First-principles data

clean TiN(100) surface, reaction Mo(cht)(CO)3 → C10H7MoO3* + H* (by C-H scission, on the surface's metal atoms; Mo(cht)(CO)3 = tricarbonyl(cycloheptatriene)molybdenum) at a full inhibitor layer of acetylacetone (enol) (bound by Hacac → C5H7O2* + ½ H2; 3.4 per nm²), surface cell area 1.78 nm², p = 10 Pa
functional: transition-state theory on rev-vdW-DF2//r2SCAN+rVV10
remark: not checked against measurements; from a constrained structure, not a true saddle; its electronic state is in doubt; the final products' energy is unknown; with estimated vibrations
log10 of the net rate per site in s⁻¹, ignoring competing reactions (150 °C): -57.2
log10 of the net rate per site in s⁻¹, ignoring competing reactions (250 °C): -46.9
log10 of the net rate per site in s⁻¹, ignoring competing reactions (350 °C): -39.9

amorphous SiO₂ with 4.1 OH/nm², reaction O-H* + MoCl5 → O-MoCl4* + HCl at a full inhibitor layer of benzoic acid (bound by PhCOOH + OH* → C7H5O2* + H2O; 3.4 per nm²), less one molecule per cell,, surface cell area 1.45 nm², p = 10 Pa
functional: transition-state theory on rev-vdW-DF2//r2SCAN+rVV10
remark: not checked against measurements; one patch of a glass that a learned potential made; the slab has a lower form; with estimated vibrations
log10 of the net rate per site in s⁻¹, ignoring competing reactions (250 °C): -6.1
log10 of the net rate per site in s⁻¹, ignoring competing reactions (400 °C): -5.1
log10 of the net rate per site in s⁻¹, ignoring competing reactions (550 °C): -4.4

bare Ru(0001), TiI4 adsorbed on a full inhibitor layer of butanethiol (bound by BuSH → C4H9S* + ½ H2; 5.7 per nm²), less one molecule per cell,, 1.57 nm² cell, gas at 10 Pa
functional: transition-state theory on optB88-vdW//r2SCAN+rVV10
remark: not checked against measurements; the adsorbed precursor is ionized, so this holds only at about one per cell; with estimated vibrations
log10 of the equilibrium fractional coverage by the intact molecule, ignoring reactions (400 °C): -5.9

clean copper (111) surface, reaction [C6H8]H* + RuO4 → [C6H8]ORuO2(OH)* at a full inhibitor layer of 1-hexyne (bound by BuCCH → C6H9* + ½ H2; 6.1 per nm²), surface cell area 1.48 nm², p = 10 Pa
functional: transition-state theory on optB88-vdW//r2SCAN+rVV10
remark: not checked against measurements; an unconfirmed saddle; each molecule is taken to wait as the bound ion; the adsorbed precursor is ionized, so this holds only at about one per cell; with estimated vibrations
log10 of the rate constant of the reaction from the adsorbed state in s⁻¹ (250 °C): -0.1